{"formula": "tetragonal Sr2PbSnO6", "sg": "P4/mmm", "case": "in the unit cell of Ba2PbSnO6", "xc": "PBE", "remark": "doubtful", "density of states within about 0.2 eV of the Fermi level [states/eV per atom]": 0.052}
{"formula": "orthorhombic hafnium germanate", "sg": "Cmmm", "xc": "PBE", "mean electron effective mass [electron masses]": 0.30}
{"formula": "rhombohedral BaSrNb2O6", "sg": "R-3m", "case": "in the unit cell of BaSrTi2O6", "xc": "LDA", "density of states within about 0.2 eV of the Fermi level [states/eV per atom]": 0.212}
{"formula": "tetragonal SrCaZrTiO6", "sg": "P-42c", "xc": "r2SCAN", "formation energy [eV per atom]": -3.47}
{"formula": "Y2ScInN4", "sg": "R3m", "xc": "MACE-MPA-0 (machine-learned potential)", "formation energy [eV per atom]": -1.25}
{"formula": "η2-AlCu", "case": "initial space group C2/m", "expt.": "band gap 0 eV (metallic, no gap)", "xc": "PBE+D3(BJ)", "theoretical band gap [eV]": 0.00}
{"formula": "zinc-blende aluminum phosphide", "expt.": "bulk modulus 95 GPa", "xc": "MACE-MPA-0 (machine-learned potential)", "bulk modulus [GPa]": 96}
{"formula": "CdHgSe2", "sg": "R3m", "xc": "r2SCAN", "formation energy [eV per atom]": -0.49}